DFT results

* UBa₂SbSe₆ (P2₁/c): r²SCAN+rVV10 average Bader charge of Ba 1.49 e, average Bader charge of U 1.94 e, average Bader charge of Sb 1.14 e, average Bader charge of Se -1.01 e
* hexagonal Li3Sb (P63/mmc): r²SCAN hole effective mass in the ab plane 0.59 m₀, hole effective mass along c 1.8 m₀
* Ni₅CaSi₂ (Immm): r²SCAN resistivity–mean free path product along the worst axis 23.3 ×10⁻¹⁶ Ω m²
* Ni₂FeTi (P4/mmm): r²SCAN enthalpy of formation -0.30 eV/atom
* Ti2Ni9Cu (P4/mmm): r²SCAN average Bader charge of Ti 1.45 e, average Bader charge of Ni -0.33 e, average Bader charge of Cu 0.02 e
* C4H6CuO5 (Pmn21): r²SCAN+rVV10 occupation n_2p per O atom 4.8, centroid of the occupied O 2p PDOS (E_VBM = 0) -4.28 eV
* UTlLiTe₃ (Cmcm): r²SCAN+rVV10 enthalpy of formation -0.87 eV/atom
* RuCoAs₄ (P2/m): r²SCAN elastic constant C44 79.3 GPa, elastic constant C55 145 GPa, elastic constant C66 140 GPa, elastic constant C15 -10.8 GPa, elastic constant C25 -0.5 GPa, elastic constant C35 11.6 GPa
* Ti₂Mg₂BaO₇ (Imm2): r²SCAN magnitude of e²qQ/h at the Mg site 5.92 MHz, maximum magnesium nuclear quadrupole resonance (NQR) frequency 1.69 MHz, principal EFG component V_zz at the Ti site -3.19 ×10²¹ V/m², EFG asymmetry parameter η at the Ti site 0.71, magnitude of e²qQ/h at the Ti site 19.0 MHz, maximum titanium nuclear quadrupole resonance (NQR) frequency 3.86 MHz
* Cu₂PrGe₂ (I4/mmm): r²SCAN principal EFG component V_zz at the Cu site -1.07 ×10²¹ V/m², EFG asymmetry parameter η at the Cu site 0.00, magnitude of e²qQ/h at the Cu site 5.70 MHz, maximum copper nuclear quadrupole resonance (NQR) frequency 2.85 MHz, principal EFG component V_zz at the Ge site 7.00 ×10²¹ V/m², EFG asymmetry parameter η at the Ge site 0.00
* LaCu3Mn4O12 (Im-3): r²SCAN+U reflectance dip wavelength 630 nm, dip reflectivity R_dip 20 %
* AlPd₆La₂B (R-3m): r²SCAN occupation n_5d per La atom 1.9, DOS-weighted average of E − E_F over occupied La 5d states -2.91 eV, occupation n_4f per La atom 0.2, DOS-weighted average of E − E_F over occupied La 4f states -2.65 eV, occupation n_4d per Pd atom 9.2, DOS-weighted average of E − E_F over occupied Pd 4d states -3.57 eV
* PdAg₆F₁₂ (R-3): r²SCAN principal EFG component V_zz at the Ag site 1.91 ×10²¹ V/m², EFG asymmetry parameter η at the Ag site 0.90
* PbSc₃C (Pm-3m): r²SCAN elastic constant C11 225 GPa, elastic constant C12 43.5 GPa, elastic constant C44 79.3 GPa
* C₁₂H₁₅NO₄S (P-1): r²SCAN+rVV10 n-type DOS effective mass 7.0 m₀, CB effective density of states at 300 K 4.6e+20 cm^-3, spacing of the two lowest CBs 0.21 eV, hole eff. mass 6.6 m₀, hole DOS effective mass 5.7 m₀, effective valence band density of states (300 K) 3.5e+20 cm^-3
* Al₉IrBa (P6₃/mmc): r²SCAN N(E_F) with SOC 0.35 per eV per atom